{"formula": "Cu2CdSnS2Se2", "sg": "C2", "case": "(001) in-plane biaxial strain of -0.75%", "xc": "r²SCAN", "energy relative to the unstrained cell [meV/atom]": 0.690, "mean in-plane stress, positive in tension [GPa]": -0.648}
{"formula": "zinc-blende beryllium telluride", "case": "-0.5% uniaxial deformation along [001]", "xc": "vdW-DF3-opt2", "energy relative to the unstrained cell [meV/atom]": 0.206, "uniaxial stress, positive in tension [GPa]": -0.389}
{"formula": "CdZn3Se2Te2", "sg": "R3m", "case": "+2.25% uniaxial deformation along [11-20]", "xc": "Stillinger-Weber (force field)", "energy relative to the unstrained cell [meV/atom]": 2.910, "uniaxial stress, positive in tension [GPa]": 1.536}
{"formula": "MgBeZnSe3", "sg": "P3m1", "case": "+3.6% shear, axes [1-100] and [0001]", "xc": "r²SCAN", "energy relative to the unstrained cell [meV/atom]": 1.762, "shear stress [GPa]": 0.697}
{"formula": "anticotunnite lithium oxide", "case": "+2.4% (001) biaxial strain, out-of-plane dimension fixed", "xc": "r²SCAN", "energy relative to the unstrained cell [meV/atom]": 5.466, "mean in-plane stress, positive in tension [GPa]": 4.576}
{"formula": "RbKLi2Se2", "sg": "P4mm", "case": "+3% biaxial strain in the (110) plane", "xc": "GGA-PBEsol", "energy relative to the unstrained cell [meV/atom]": 6.590, "mean in-plane stress, positive in tension [GPa]": 1.371}
{"formula": "KTaO3", "sg": "Pm-3m", "case": "+1.5% biaxial strain in the (110) plane, other dimensions held", "xc": "PET-MAD-S 1.6 (machine-learned potential)", "energy relative to the unstrained cell [meV/atom]": 7.549, "mean in-plane stress, positive in tension [GPa]": 6.179}
{"formula": "CuPt-type InAlP2", "case": "(0001) in-plane biaxial strain of -1%", "xc": "GFN1-xTB (tight binding)", "energy relative to the unstrained cell [meV/atom]": 2.027, "mean in-plane stress, positive in tension [GPa]": -1.379}
{"formula": "wurtzite zinc oxide", "case": "+5.4% shear, axes [1-100] and [11-20]", "xc": "r²SCAN", "energy relative to the unstrained cell [meV/atom]": 4.515, "shear stress [GPa]": 2.297}
{"formula": "CuZn2GaTe4", "sg": "I-42m", "case": "+1.6% (100) biaxial strain, out-of-plane dimension fixed", "xc": "Hartree-Fock", "energy relative to the unstrained cell [meV/atom]": 4.315, "mean in-plane stress, positive in tension [GPa]": 1.340}
{"formula": "InAl3Sb2P2", "sg": "P3m1", "case": "+1.5% uniaxial deformation along [1-100]", "xc": "r²SCAN", "energy relative to the unstrained cell [meV/atom]": 1.744, "uniaxial stress, positive in tension [GPa]": 1.428}
{"formula": "Ca2Co2BSi", "sg": "Immm", "case": "-3% biaxial strain in the (100) plane", "xc": "GGA-PBEsol", "remark": "doubtful", "energy relative to the unstrained cell [meV/atom]": 14.50}
{"formula": "SiGe", "sg": "Imm2", "case": "(001) in-plane biaxial strain of -2.4%", "xc": "PET-OMat-S (machine-learned potential)", "energy relative to the unstrained cell [meV/atom]": 11.51, "mean in-plane stress, positive in tension [GPa]": -3.375}
{"formula": "ScInN2", "sg": "R-3m", "case": "+2.4% biaxial strain in the (0001) plane, other dimensions held", "xc": "PET-OMAD-S (machine-learned potential)", "energy relative to the unstrained cell [meV/atom]": 18.59, "mean in-plane stress, positive in tension [GPa]": 10.17}
{"formula": "WPd2", "sg": "Immm", "case": "(001) in-plane biaxial strain of +2%", "xc": "PET-MAD-S 1.6 (machine-learned potential)", "energy relative to the unstrained cell [meV/atom]": 16.79, "mean in-plane stress, positive in tension [GPa]": 8.714}
{"formula": "thortveitite (scandium disilicate)", "sg": "C2/m", "case": "(001) in-plane biaxial strain of -2.4%", "xc": "rigid-ion Morse (force field)", "energy relative to the unstrained cell [meV/atom]": 10.57, "mean in-plane stress, positive in tension [GPa]": -6.262}
{"formula": "Ba2GaNbO6", "sg": "Fm-3m", "case": "+3% biaxial strain in the (111) plane, other dimensions held", "xc": "GGA-PBEsol", "energy relative to the unstrained cell [meV/atom]": 27.18, "mean in-plane stress, positive in tension [GPa]": 10.45}
{"formula": "Ga5PAsSb3", "sg": "R3m", "case": "(10-10) in-plane biaxial strain of +1.6%", "xc": "PET-OMAD-S (machine-learned potential)", "energy relative to the unstrained cell [meV/atom]": 4.325, "mean in-plane stress, positive in tension [GPa]": 1.682}
{"formula": "rutile hafnium oxide", "case": "(001) in-plane biaxial strain of -2%", "xc": "LAK", "energy relative to the unstrained cell [meV/atom]": 13.98, "mean in-plane stress, positive in tension [GPa]": -8.376}
{"formula": "HgIn4Sb4S", "sg": "R3m", "case": "+1% uniaxial strain along [1-100]", "xc": "CHGNet 0.3.0 (machine-learned potential)", "energy relative to the unstrained cell [meV/atom]": -0.167, "uniaxial stress, positive in tension [GPa]": 0.069}
{"formula": "Cu5In", "sg": "C2/m", "case": "(001) in-plane biaxial strain of -3%", "xc": "PET-OMat-S (machine-learned potential)", "energy relative to the unstrained cell [meV/atom]": 17.62, "mean in-plane stress, positive in tension [GPa]": -7.565}
{"formula": "A-type lanthanum oxide", "case": "-1.5% uniaxial deformation along [1-100]", "xc": "GGA-PBEsol", "energy relative to the unstrained cell [meV/atom]": 1.078, "uniaxial stress, positive in tension [GPa]": -1.475}
{"formula": "AcCuOTe", "sg": "P4/nmm", "case": "+1% biaxial strain in the (001) plane", "xc": "GGA-PBEsol", "energy relative to the unstrained cell [meV/atom]": 1.518, "mean in-plane stress, positive in tension [GPa]": 1.157}
{"formula": "tungsten", "sg": "Pm-3n", "case": "+1.5% (001) biaxial strain, out-of-plane dimension fixed", "xc": "PET-OMat-S (machine-learned potential)", "energy relative to the unstrained cell [meV/atom]": 15.68, "mean in-plane stress, positive in tension [GPa]": 9.878}